Simulation summary

## a-InGaZnO<sub>4</sub> obtained at a quenching rate of 270 K ps⁻¹, In atom (bonded to 5 O at 2.05 to 2.39 Å), pristine structure from quench run 2
DFT-r2SCAN results
remark: such values missed their lab check, which had only other elements; a learned potential made the glass
¹¹⁵In NMR quadrupolar coupling parameter C_Q: -252 MHz
electric field gradient asymmetry parameter: 0.36

## amorphous oxide with a metal composition of In:Ga:Zn = 10:1:1, In atom (bonded to 5 O; 2.95 Å from the defect) at an O vacancy (charge 0; the missing O was bonded to 3 In; nearest metals In at 2.0 Å, In at 2.1 Å, In at 2.3 Å, In at 2.9 Å and Zn at 3.2 Å)
HSE06 on r²SCAN geometries results
remark: such values missed their lab check, which had only other elements; a learned potential made the glass; it may ionize in a larger cell
¹¹⁵In NMR quadrupolar coupling parameter C_Q: -175 MHz

## glassy In<sub>2</sub>O<sub>3</sub>, In atom (bonded to 6 O; 3.40 Å from the defect) at interstitial H (charge -1; as a hydroxyl; nearest metals In at 2.2 Å, In at 2.4 Å, In at 2.5 Å, In at 3.0 Å and In at 3.4 Å)
DFT-r2SCAN results
remark: such values missed their lab check, which had only other elements; a learned potential made the glass; it may ionize in a larger cell; metals trap two of the electrons, and in HSE06 such forms are almost never as stable as charge +1
¹¹⁵In NMR quadrupolar coupling parameter C_Q: -192 MHz
electric field gradient asymmetry parameter: 0.51

## amorphous In-Ga-Zn oxide (In:Ga:Zn = 4:1:1), In atom (bonded to 5 O; 2.45 Å from the defect) at interstitial H (charge -1; as a hydroxyl; nearest metals In at 2.4 Å, In at 2.4 Å, In at 2.5 Å, In at 2.9 Å and Ga at 3.0 Å)
LAK on r²SCAN geometries results
remark: such values missed their lab check, which had only other elements; a learned potential made the glass; metals trap two of the electrons, and in HSE06 such forms are almost never as stable as charge +1; includes a lasting rearrangement of the glass
¹¹⁵In NMR quadrupolar coupling parameter C_Q: 258 MHz